Simulation summary

Formula; Symmetry; Functional; Remark; ΔE_f [eV/atom]; expt.
Al3GaN2AsP; Cm, monoclinic; PET-OMat-S (machine-learned potential); -; -0.56; -
BaZnGa2Al; I-4m2, tetragonal; MS2; doubtful: it includes the strain energy of another functional's geometry; -0.38; -
Rb3KTe2; P-4m2, tetragonal; r2SCAN; -; -1.21; -
Sc3NiZn2; P4/mmm; LDA; -; -0.44; -
InGa3Se4Te2; Cm, monoclinic; r2SCAN; -; -0.57; -
Pd5Ag; P4/mmm; PET-OMat-S (machine-learned potential); -; -0.02; -
Hf4AuGeN2; P-6m2, hexagonal; HSE06; doubtful: it includes the strain energy of another functional's geometry; -1.13; -
MnCo7; Fm-3m, cubic; r2SCAN+rVV10; -; -0.03; -
TiMoSiGe; Pmm2, orthorhombic; LDA; -; -0.37; -
RbLi5Bi2; P3m1, trigonal; SG4; -; -0.44; -
MgYZn2Ga; I-4m2, tetragonal; HSE06; -; -0.36; -
LaPd; Cmcm; PBEsol; -; -0.77; formation enthalpy -150 kJ/mol (298 K, high temperature calorimetry)
Ta2AsP; Pmc21; mBEEF; -; -0.62; -
Sc3S4; I4/mmm; HSE06; -; -2.12; -
HfTi3Cu2; P4mm; r2SCAN; -; -0.12; -
Ba2AuAl7; P-4m2, tetragonal; AM05; doubtful: it includes the strain energy of another functional's geometry; -0.28; -
WCo2Ni; I4/mmm, tetragonal; HSE06; -; 0.42; -
YPdAl5; P4/mmm; r2SCAN; -; -0.56; -
AgSeO4; P-1, triclinic; revTPSS; doubtful: it includes the strain energy of another functional's geometry; -0.33; -
Ta2WN3; P-62c, hexagonal; r2SCAN+SOC; -; -0.87; -
TaNb2Ti2N5; P3m1, trigonal; SevenNet-l3i5 (machine-learned potential); -; -1.28; -
ScCoC2; Amm2, orthorhombic; RPA@r2SCAN; -; -0.32; -
Sn2CuIn; P4/mmm, tetragonal; PBEsol; -; 0.20; -
ZrPtGe; P63mc; r2SCAN+rVV10; -; -1.05; -
Ti2InB6; R-3m, rhombohedral; SCAN; doubtful: it includes the strain energy of another functional's geometry; -0.39; -
Sr6S5; C2/m, monoclinic; optB88-vdW; doubtful: it includes the strain energy of another functional's geometry; -2.19; -
Zr2MoPd; P4/mmm, tetragonal; HSE06; -; -0.46; -
Cs2B2ZrO6; R-3m, rhombohedral; PBEsol; doubtful: it relaxed to a cell whose proportions differ from the given one's by over 8%; -2.67; -
Ba2HfPdO6; Fm-3m, cubic; BEEF-vdW; -; -2.46; -
BaIn2Se2Te2; Cccm, orthorhombic; PBEsol+D3; doubtful: it includes the strain energy of another functional's geometry; -0.85; -
Ga4InAs5; I-4m2, tetragonal; HSE06; -; -0.43; -
HgCd3S3Te; R3m; LDA; doubtful: it includes the strain energy of another functional's geometry; -0.48; -